At the DFT (r2SCAN) level, a defect pair of an interstitial H atom and La-site Ge (H_i–Ge_La) in hexagonal La2O3 in P-3m1, No. 164 (charge state +2) (remark: such values missed their lab check, which had only other elements) shows an initial-state La 3d BE shift vs. pristine bulk (one atom at 4.7 Å from the defect center, lower-valued of 2 distinct environments there) of 0.21 eV and an initial-state La 3d core-level binding energy shift relative to the pristine crystal for an atom 4.7 Å from the defect center (higher value of 2 inequivalent site types at that distance) of 0.36 eV.

At the DFT (r2SCAN) level, a defect pair of Al-site Si and Al-site Hf (Si_Al–Hf_Al) in rhombohedral perovskite LaAlO3 (charge state +2) (remark: such values missed their lab check, which had only other elements) shows a La 3d binding energy shift relative to defect-free bulk in the initial-state approximation (single atom 4.6 Å from the defect centre) of 0.13 eV and a La 3d binding-energy shift from the defect-free crystal in the initial-state approximation (average of 2 atoms 4.7 Å from the defect center) of 0.14 eV.